At the r2SCAN level, a cadmium-for-scandium substitution in Sc4C3 [I-43d] (1 in 16) shows a unit-cell parameter a of 7.211 angstrom, a mean dopant–neighbour distance over the 3 closest atoms of 2.329 angstrom and a relative variation of the volume per atom of 0.243 %. At the LDA level, Zr4Se3Te5 [Pm] shows a density of states N(E) averaged over approximately E_F ± 0.4 eV of 0.310 states/eV per atom. At the PET-MAD-S 1.6 (machine-learned potential) level, ScAgGa [P63/mmc] shows a bulk modulus of 88 GPa. According to PBEsol, Tl2Cu2ZrS4 [C2/m] has a cell volume per atom of 20 A^3/atom.